First-principles data

Q: What does HSE06 hybrid DFT give for oxygen vacancy near the a-HfO2/a-SiO2 interface (model 2) (0.3 Å into the amorphous HfO2 from interface 1, total charge 0, reaction: the O vacancy + H2 → 2 H on its cations) (remark: one path at one site in one model; the H2 is bound to the site; may include a change elsewhere in the stack; the start is hardly a minimum; not checked against measurements)?
A: The energy of the initial state relative to the neutral site alone and H2 in the gas is 0.95 eV.

Task: estimate the RPBE result for a-Hf0.5Zr0.5O2/a-SiO2 interface with a nearby oxygen vacancy (5.4 Å into the amorphous SiO2 from interface 1, total charge 0, reaction: Si-Si + H2 → Si-H + H-Si) (remark: one path at one site in one model; not checked against measurements).
Answer: energy of the initial state relative to the neutral site alone and H2 in the gas 0.04 eV and energy of the transition state relative to the neutral site alone and H2 in the gas 3.57 eV

Q: What does r²SCAN+rVV10 give for a regular Si-N bond at the nitrogen-treated SiO2/4H-SiC interface, polar faces (1.2 Å into the 4H-SiC from interface 2, the C face, (000-1), of 4H-SiC against nitrided SiO2, total charge 0, reaction: Si-N + H2 → Si-H + H-N) (remark: one path at one site in one model; not checked against measurements)?
A: The energy of the initial state relative to the neutral site alone and H2 in the gas is 0.18 eV, the energy of the transition state relative to the neutral site alone and H2 in the gas is 2.00 eV and the energy of the final state relative to the neutral site alone and H2 in the gas is 1.32 eV.

Q: What does HISS give for a regular Si-Si bond near the interface of SiO2 on Si0.75Ge0.25(001) strained to Si (1.5 Å into the Si0.75Ge0.25 from interface 1, total charge 0, reaction: Si-Si + H2 → Si-H + H-Si) (remark: one path at one site in one model; not checked against measurements)?
A: The energy of the initial state relative to the neutral site alone and H2 in the gas is 1.24 eV, the energy of the transition state relative to the neutral site alone and H2 in the gas is 2.48 eV and the energy of the final state relative to the neutral site alone and H2 in the gas is 0.83 eV.